{"formula": "In-Ga-Zn oxide (amorphous, 5:1:6 metal atomic ratio)", "case": "O atom (of a hydroxyl; neighbours Zn at 2.03 Å (which has 4 O), Ga at 2.08 Å (5 O), In at 2.51 Å (5 O); H at 0.978 Å; 0.98 Å from the defect) at interstitial H (charge -1; as a hydroxyl; nearest metals Zn at 2.4 Å, Ga at 2.5 Å, Zn at 2.6 Å, In at 2.8 Å and In at 3.0 Å)", "xc": "LAK on r²SCAN geometries", "remark": "such values missed their lab check; a learned potential made the glass; it may ionize in a larger cell; metals trap two of the electrons, and in HSE06 such forms are almost never as stable as charge +1", "quadrupole coupling C_Q of ¹⁷O [MHz]": -6.54, "field-gradient asymmetry η": 0.36}
{"formula": "baddeleyite-type hafnium dioxide", "case": "Ta_Hf defect, charge -1, spin 1, about C1 symmetry, nucleus: O with 3 Hf at 2.12 to 2.21 Å and 1 Ta at 2.24 Å, 2.24 Å from the atom with the most spin", "xc": "HSE06 hybrid DFT", "principal ¹⁷O hyperfine value (smallest in size) [MHz]": 0.46, "principal ¹⁷O hyperfine value (middle in size) [MHz]": 1.32, "principal ¹⁷O hyperfine value (largest in size) [MHz]": 4.46, "core-polarization part of the isotropic ¹⁷O hyperfine coupling [MHz]": 0.48}
{"formula": "hydrolysis of the Si-Si bond in Si(SiH₃)₂(OH)-SiH₃ (a cluster model of silicon) in aqueous solution", "case": "1 further explicit water, in pure water, direct path with no adduct", "xc": "ωB97M-V/SMD//B3LYP-D4", "remark": "this method missed its lab check", "electronic energy of the reactant complex relative to the separated reactants [kJ/mol]": -28.0, "electronic energy of the transition state relative to the separated reactants (Si-O forms, Si-Si breaks and H transfer) [kJ/mol]": 91.0, "electronic energy of the product complex relative to the separated reactants [kJ/mol]": -105.5}
{"formula": "a-SiO₂ with an OH site density of 4.1 sites/nm²", "case": "reaction C11H19O2* + H2 → Hthd + H* at a full inhibitor layer of 2,2,6,6-tetramethyl-3,5-heptanedione (enol) (bound by Hthd + OH* → C11H19O2* + H2O; 1.4 per nm²), 1.45 nm² cell, gas at 10 Pa", "xc": "transition-state theory on ωB97M-V//r²SCAN+rVV10", "remark": "r2SCAN+rVV10 missed its lab check on layers' densities and losses; one patch of a glass that a learned potential made; the loss may only thin the layer; the reference surface relaxed to a lower form; the slab has a lower form", "log10 of the net rate per site in s⁻¹, ignoring competing reactions (150 °C)": -22.9, "log10 of the net rate per site in s⁻¹, ignoring competing reactions (250 °C)": -18.0, "log10 of the net rate per site in s⁻¹, ignoring competing reactions (350 °C)": -14.8, "log10 of the net rate per site in s⁻¹, ignoring competing reactions (450 °C)": -12.4}